Compound, Symmetry, Case, Theory, Remark, Result
PdPtGeSi, Pmn21, 2 + 2 superlattice, DFT (LDA), doubtful: it includes the strain energy of another functional's geometry, E_f -0.60 eV atom⁻¹
TiRuPtCu, Pmmm, -, DFT-PBE, doubtful, DOS within ~0.4 eV of EF 0.700 states/eV per atom